orthorhombic P1 Rh1 Ta1(001) surface (Pnma, orthorhombic), 10.7 Å film by DFT-r2SCAN => density of states within about 0.2 eV of the Fermi energy 0.750 states/eV per atom
Rh3Co5 (I-4m2) by DFT-r2SCAN => V/N 12.3 Å3/atom
orthorhombic Ca2 Cu1 O3 (Immm, orthorhombic), Cl on the O site (Cl_O) (next to 2 Cu), 1 in 15 by DFT (LDA) (remark: doubtful: it includes the strain energy of another functional's geometry) => substitution energy 3.41 eV
tetragonal O1 Sb2 Sr4(100) surface (I4mm, tetragonal), 4.9 Å film by DFT-HSE06 => calculated direct gap Eg,dir 1.183 eV
Y5Te (P4/mmm), Br substituting for Te, 1 in 4 by optB88-vdW => density of states within about 0.4 eV of the Fermi energy 1.351 states/eV per atom
2H-WS2, two-dimensional (2D) nanosheet, 2 layers by rev-vdW-DF2 => cleavage energy Ecl 0.38 J m⁻²
GdSnO (P4/nmm), Cl substituting for O, 1 in 8 by DFT-PBEsol => density of states within about 0.4 eV of the Fermi energy 0.420 states/eV per atom, spin polarization around the Fermi energy -35.85 %, max. atomic spin moment ms 6.830 μB
TaMo (P4/nmm), (100) surface, 9.6 Å film by DFT-HSE06 => work function φ 3.75 eV
trigonal ordered Hf0.5Ti0.5I3 (P-31m, trigonal) by rVV10 => density of states within about 0.4 eV of the Fermi energy 0.502 states/eV per atom, spin polarization around the Fermi energy 60.24 %, max. atomic spin moment ms 0.774 μB
tetragonal Ni1 Ti4 Zn1(110) surface (P4/mmm, tetragonal), 4.2 Å film by DFT (LDA) => work function φ 3.66 eV
triclinic Cl3 I1 Mo1 O1 (P1, triclinic) by rev-vdW-DF2 => ΔHf -1.17 eV per atom
orthorhombic ordered NbNiGe0.5Si0.5(010) surface (Pmc21, orthorhombic), 7.1 Å film by HSE12 => density of states within about 0.2 eV of the Fermi energy 0.454 states/eV per atom
orthorhombic Pt2 Si3 Y3 (Cmcm, orthorhombic), Al on the Si site (Al_Si) (9-fold site), 1 in 18 by DFT-r2SCAN => substitution energy 0.94 eV
Ta2Se (P4/nmm), sheet, 2 layers by rVV10 => cleavage energy Ecl 0.63 J m⁻²
L12 FePd3 (Pm-3m) by DFT-PBEsol => density of states within about 0.4 eV of the Fermi energy 1.029 states/eV per atom, spin polarization around the Fermi energy -49.33 %, max. atomic spin moment ms 3.329 μB; vs experiment: ordered moment = 2.73 μB (Cu3Au type, for Fe, 300 K, neutron diffraction and magnetization)
orthorhombic Ga1 O8 Ru1 Sr4 (Cmmm, orthorhombic), neutral Sr vacancy (V_Sr) (site 1 of 2), 28-atom cell by DFT-PBEsol (remark: not the ground state) => total spin moment ms of the cell 4 μB, max. atomic spin moment ms 1.039 μB